DFT results

HfGe2SiO8 (P3), +2.4% (0001) biaxial strain, out-of-plane dimension fixed; PBE (remark: doubtful); direction-averaged hole mass mh (harmonic mean): 2.610 m_e